Computed values

Calculations on Cr substituting for Mn (site 1 of 2) in MnNi5 (space group Fmmm) (1 in 8) with DFT-r2SCAN (remark: doubtful) yield a lattice parameter a of 5.000 Å, a lattice constant b of 5.001 Å, a c-axis length of 20.96 Å, an avg. dopant–NN distance (12 neighbors) of 2.530 Å and a ΔV_atom/V_atom of 0.077 %.
With r²SCAN+SOC, we obtain for V(Pt) (q = 0) in Pd5Pt2 (space group C2/m) (28-atom supercell, Pd-rich conditions) (remark: doubtful: it includes the strain energy of another functional's geometry) an energy of formation of 1.20 eV.
Experimentally, Mg0.5Zn0.5O (alloy) has a band gap of 4.5 eV (film). With PBEsol+D3, we obtain for a neutral Zn-on-Mg antisite in MgZnO2 (space group P-4m2) (32-atom cell) a calculated widest DOS gap near the Fermi level E_F of 1.686 eV and a calculated HOMO-LUMO energy gap ΔE_HL of 1.686 eV.
Calculations on Co(Ru) (site 3 of 4) in Ba2O18Ru7 (space group P-1) (1 out of 7) with SOGGA yield an electronic density of states near the Fermi level (within about 0.4 eV) of 0.709 states/eV per atom, a near-E_F spin polarization of -0.65 %, a net spin magnetic moment per cell of 2.895 μ_B and a max. atomic spin moment m_s of 0.863 μ_B.
With AM05, we obtain for Mo(Fe) (next to 4 Fe and 8 Ni) in Fe5Ni2PdPt2 (space group P4mm) (20% Mo-doped) an electronic density of states near the Fermi level (within about 0.4 eV) of 0.902 states/eV per atom, a near-E_F spin polarization of -36.48 %, a net spin magnetic moment per cell of 13.39 μ_B and a max. atomic spin moment m_s of 2.955 μ_B.
With BEEF-vdW, we obtain for ordered Ba0.5Ca0.5As0.5P0.5 (space group P3m1) a B_0 of 40 GPa.
Calculations on a (100)-oriented surface of RuTi3 (space group Immm) (9.2 Å thick layer) with DFT-PBEsol yield a work function Φ of 3.60 eV.
Calculations on BeCdS4Zn2 (space group Cm) with r²SCAN+D4 yield a static relative permittivity of 8.7.
Calculations on GeSiTa (space group P3_112) with DFT-HSE06 yield a B_0 of 184 GPa.
Calculations on a (110)-oriented surface of CuIrMg4 (space group P4/mmm) (9.1 Å thick layer) with vdW-DF yield an electronic density of states near the Fermi level (within about 0.2 eV) of 0.473 states/eV per atom.
Calculations on S(i) (q = 0) in CuS4SbSn (space group Imma) (28-atom supercell) with r²SCAN+rVV10+SOC yield an electronic density of states near the Fermi level (within about 0.4 eV) of 0.108 states/eV per atom.
With PET-MAD-S 1.6+D3(BJ) (machine-learned potential), we obtain for a neutral Cd vacancy (site 1 of 3) in CdSe (space group R3m) (42-atom cell, Cd-rich) an energy of formation of 3.38 eV.
Calculations on V(Zr) (q = 0) in CHfZr (space group P3m1) (27-atom supercell) with DFT-r2SCAN yield an electronic density of states near the Fermi level (within about 0.4 eV) of 0.673 states/eV per atom.
Calculations on the (010) surface of AlSb (space group Cm) (4.8 Å film) with DFT-HSE06 (remark: doubtful) yield an electronic density of states near the Fermi level (within about 0.2 eV) of 0.286 states/eV per atom.
With HISS, we obtain for the (101) surface of Nb2Rh (space group I4/mcm) (8.0 Å film) a work function Φ of 4.30 eV.
With DFT-r2SCAN, we obtain for B(i) (q = 0) in Hf2IrO8W (space group Cmmm) (24-atom supercell) (remark: doubtful: a missing or small moment may come from starting with too little spin, or none) a calculated widest DOS gap near the Fermi level E_F of 0.530 eV.